Calculated properties

Q: What does PBEsol give for Pd lattice diffusion in face-centred cubic Ir (remark: the same calculation in r2SCAN missed its lab check)?
A: The relative energy of substitutional Pd, referenced to the most stable Pd state there is 0.00 eV and the relative energy of the substitutional Pd–vacancy pair on Ir sites, referenced to the most stable Pd state there is 1.80 eV.

Q: What does PBEsol ΔSCF on r2SCAN+rVV10 geometries give for an F atom (bonded to C, and to Si of the surface) of intact adsorbed octafluorocyclobutane on adsorbate-free β-Si3N4(0001) (adsorption density 0.67 nm⁻²) (remark: not checked against measurements; the surface is metastable, as it has a lower form; at best metastable, as a reacted form is lower)?
A: The F 1s BE shift (reference: F attached to C in C4F8 vapor) is 0.01 eV.

Task: estimate the rev-vdW-DF2 result for the reaction HCHO* → CH2* + O* on Rh(111) precovered with 9.9 CO per nm² (1.01 nm² cell).
Answer: TS C···O distance (bond cleavage) 2.19 Å, magnitude of the TS imaginary frequency with the slab atoms held fixed 359 cm-1, net adsorbate charge at the transition state from Bader analysis -0.53 e and ΔE_ZPE‡ for the forward reaction -0.06 eV

Q: What does HSEsol give for Li on Mg's site next to Sc on Mg's site in MgO in Fm-3m (in its lowest form at each charge) (remark: not checked against measurements)?
A: The relaxation volume ΔV_rel of the +1 charge state, Fermi energy at the valence band edge is 4.1 Å3 and the Ω_rel for q = +1 with EF at the conduction-band minimum is 14.2 Å3.

Q: What does r2SCAN+rVV10 give for a GaSe-type Ga2SSe bilayer in AbbA BccB stacking with the layers facing each other through their Se planes, each layer Se-Ga-Ga-S from the interface outward (stacking listed bottom to top, anions in uppercase) (remark: not checked against measurements)?
A: The energy of the top of the valence band measured from the vacuum level on the upper side, at 0.17 of the distance from Γ to K is -6.075 eV, the share of the VBM partial charge density in layer 1 from the bottom is 49 %, the share of the VBM partial charge density in layer 2 from the bottom is 51 %, the E_CBM(M) − E_vac (top side) is -3.853 eV, the fraction of the CBM state localized on layer 1 from the bottom is 54 % and the fraction of the CBM state localized on layer 2 from the bottom is 46 %.

Task: estimate the harmonic transition-state theory on rev-vdW-DF2 result for the reaction AlH3(N(CH3)3)* → AlH3* + N(CH3)3* on Al/Co-terminated CoAl(110) precovered with 6.6 Cl per nm² (in-plane cell area 0.91 nm²) (remark: this method missed its lab check on clean surfaces' barriers; no saddle was found on the path; may be too fast, as any rise to the separated fragments isn't counted).
Answer: log10 of the unblocked reaction probability per gas-surface encounter at 300 °C (no blocking by the layer) 0.0

Task: estimate the rev-vdW-DF2 with spin-orbit coupling result for a single H-WTe2 sheet on a polar single sheet of Ga2S3 in the α-In2Se3 structure type (1×1 on 1×1 cells, the polar layer strained to fit, the polar layer's dipole towards H-WTe2, which lies on its fourfold side) (remark: not checked against measurements).
Answer: energy of the valence band top at K measured from the vacuum level above -4.654 eV, share of the VBM partial charge density in layer 1 from the bottom 0.00 %, share of the VBM partial charge density in layer 2 from the bottom 100 %, CB edge position (K point) vs. top vacuum level -3.839 eV, fraction of the CBM state localized on layer 1 from the bottom 0.00 % and fraction of the CBM state localized on layer 2 from the bottom 100 %

Task: estimate the r2SCAN result for boron substituting for silicon adjacent to magnesium substituting for silicon in quartz (SiO2) in P3_221 (ground-state configuration in each charge state) (remark: the supercell may bias an open shell's anisotropy; not checked against measurements).
Answer: change in formation energy per unit tensile biaxial strain in the (001) plane for charge state -2 with the Fermi level at the valence band maximum -36 meV/%, lowest slope of formation energy vs. tensile strain among defect orientations, uniaxial stress along [100], charge -2, Fermi level at the valence band maximum -44 meV/% and strain coefficient of the formation energy (tension positive) for uniaxial loading along [100] with free lateral relaxation, most positive over orientations, charge -2, Fermi level at EV 28 meV/%

Task: estimate the PBEsol at r2SCAN's lattice result for fluorine substituting for oxygen adjacent to silicon substituting for hafnium in polar orthorhombic HfO2 in Pca2_1 (charge +1, at a 3-fold site of O, C1 symmetry, local vibrational mode: the 3rd highest of 3, mostly of atoms other than the defect's Si and F) (remark: its lab check passed, but had no case like this).
Answer: harm. freq. 818 cm-1

Task: estimate the ωB97X-D3(BJ) result for the reaction of VCl4 with SiH2Cl2 to form V(SiHCl2)Cl3 and HCl in the gas phase.
Answer: entropy of reaction at 298 K and 1 bar -1.3 J/(mol K) and ΔZPE of reaction -6.3 kJ/mol

Task: estimate the PBEsol ΔSCF on r2SCAN+rVV10 geometries result for a C atom (in C2H6Al; bonded to 3 H and Al) of the adsorbed product of the step AlMe3 → AlMe2* + Me* on clean (111) surface of palladium (adsorption density 0.95 nm⁻²) (remark: not checked against measurements; the product may have lower forms).
Answer: ΔBE(C 1s) vs. C bonded to 3 H and Al in AlMe3(g) (adsorbate-free surface work function added) -0.83 eV

Task: estimate the ωB97X-D3(BJ) result for the gas-phase reaction TiCl4 + Si(CH3)(OSiH3)3 → Ti(CH3)Cl3 + SiCl(OSiH3)3 (second reactant: a molecular model of a methyl; surface modeled: a low-k organosilicate).
Answer: entropy of reaction at 298 K and 1 bar 31.6 J/(mol K)